Calculated properties

Compound  Space group  Theory  Result
Ca3PBrCl2  P4/mmm  r2SCAN meta-GGA  hole conductivity effective mass (directional harmonic mean) 0.471 mₑ; VRH shear modulus G 28.79 GPa; VRH-averaged elastic modulus E 70.48 GPa; energy relative to the composition-weighted average of Ca3PBr3 and Ca3PCl3 in their Pm-3m forms 4.309 meV/atom; Poisson's ratio (Voigt–Reuss–Hill average) 0.224; polycrystalline longitudinal sound velocity 5.541 km s⁻¹
Ba2MgP2  Cmc2_1, orthorhombic  DFT (PBEsol)  hole conductivity effective mass (directional harmonic mean) 0.488 mₑ; VRH shear modulus G 24.67 GPa; VRH-averaged elastic modulus E 61.68 GPa; Poisson's ratio (Voigt–Reuss–Hill average) 0.250; polycrystalline longitudinal sound velocity 4.265 km s⁻¹
CaSn2O3  Pnma, orthorhombic  r²SCAN+D3(BJ)  hole conductivity effective mass (directional harmonic mean) 1.064 mₑ
In3AlP2As2  Cmm2, orthorhombic  DFT-LDA  hole conductivity effective mass (directional harmonic mean) 0.113 mₑ